Computed values

Compound  Symmetry  System  Theory  E_vac − E_CBM [eV]
(1 1 0)-oriented ordered CdS0.5Se0.5 surface  I4_1/amd  3.9 Å film  LDA  4.52